Simulation summary

According to RPBE//rev-vdW-DF2, the RuH(a) → Ru(a) + H(a) dissociation step on the Ru(0001) facet (remark: this method puts whole depositions too far uphill) has an energy of reaction with all species adsorbed separately of -0.21 eV.
According to optB88-vdW//r2SCAN+rVV10, the reaction Mo(PhEt)2 → Mo(PhEt)* + PhEt* (Mo(PhEt)2 = bis(ethylbenzene)molybdenum) on clean TiN(100) surface (1.16 nm² cell) (remark: not checked against measurements; a structure isn't fully relaxed) has an adsorbed-product state energy with respect to the isolated reactants of -2.34 eV.
At the r2SCAN+rVV10//rev-vdW-DF2 level, the reaction cyclo[C(CH2CH3)CHCH(O)CHCHCH]* → cyclo[C(CHCH3)CHCH(O)CHCHCH]* + H* on Mo(111) (remark: not checked against measurements) shows an energy of reaction with all species adsorbed separately of -0.46 eV.
According to optB88-vdW//rev-vdW-DF2, CH$_2$(a) → CH(a) + H(a) on the Ir(111) facet (remark: not checked against measurements) has an energy of reaction with all species adsorbed separately of -0.67 eV.
According to ωB97M-V//r2SCAN+rVV10, the reaction La-O-H* + HfCl4 → La-O-HfCl3* + HCl (next cycle's ligand exchange; following O-H* + LaCp3 → O-La(C5H5)2* + CpH and then O-La(C5H5)2* + H2O → O-La(C5H5)(OH)* + CpH and then O-La(C5H5)(OH)* + H2O → O-La(OH)2* + CpH; the grafted La is bonded to two O and two OH of the surface) on α-cristobalite SiO2(101) with 4.9 single silanols per nm² (1.63 nm² cell) (remark: not checked against measurements; other bonds change too; the reference surface relaxed to a lower form) has an energy change on going from the separated reactants to the separated products of -0.26 eV, an energy change from separated reactants to products still adsorbed on the surface of -0.67 eV and an energy of desorption of the gaseous product of 0.41 eV.
According to RPBE//rev-vdW-DF2, the surface step CH$_2$CHC(O)CHCHCHCH* + O* → CH$_2$CHC(O)CHCHCHC* + OH* on the (111) face of nickel (remark: not checked against measurements; close to its periodic image, so may depend on the cell's size) has an energy of reaction with all species adsorbed separately of 0.21 eV.
According to ωB97M-V//r2SCAN+rVV10, the reaction Ru(C6H6)(chd) → Ru(C6H6)* + chd (Ru(C6H6)(chd) = (benzene)(1,3-cyclohexadiene)ruthenium) on amorphous Ta$_2$O$_5$ with 4.7×10¹⁴ OH/cm² (1.27 nm² cell) (remark: not checked against measurements; one patch of a glass that a learned potential made; the slab has a lower form) has an adsorbed-product state energy with respect to the isolated reactants of 0.48 eV, a ΔE$_r$ for non-interacting reactants going to non-interacting products of 1.13 eV and an energy required to desorb the gaseous product of 0.66 eV.
According to r2SCAN+rVV10//rev-vdW-DF2, CCHCHC(C)CHC* → CCHCHCCHC* + C* on Rh(111) (remark: not checked against measurements; the slab's lower magnetic state isn't used) has an energy of reaction with all species adsorbed separately of -0.02 eV.